tetragonal Mg₂N₃Sb in P4₂/mnm / DFT (r2SCAN) / total magnetic moment per atom 0.00 μB/atom
orthorhombic C₆H₄NBr₂Cl in Pnma / r2SCAN+D4 / total magnetic moment per atom 0.00 μB/atom
Cs2BaEuI6 in P31c / DFT-PBE / total magnetic moment per atom 0.70 μB/atom
K2Mo5O15 in P21/m / r2SCAN+rVV10 / total magnetic moment per atom 0.00 μB/atom
tetragonal AgFSrTe in P4/nmm / r2SCAN+rVV10 / total magnetic moment per atom 0.00 μB/atom
CoNi5Ir in Cm / DFT (r2SCAN) / total magnetic moment per atom 0.93 μB/atom
monoclinic CsF₅OW in Cm / r2SCAN+rVV10 / total magnetic moment per atom 0.00 μB/atom
Cs3As3P4 in Cm / DFT (r2SCAN) / total magnetic moment per atom 0.00 μB/atom
HfMn in Pm-3m / DFT-PBE / total magnetic moment per atom 0.38 μB/atom
rhombohedral AsB₂BiO₆ in R3 / hybrid DFT (HSE06) / total magnetic moment per atom 0.00 μB/atom
tetragonal HgMn₂Rh in I4/mmm / DFT (r2SCAN) / total magnetic moment per atom 0.00 μB/atom
Li6BN3 in P63/m / DFT (r2SCAN) / total magnetic moment per atom 0.00 μB/atom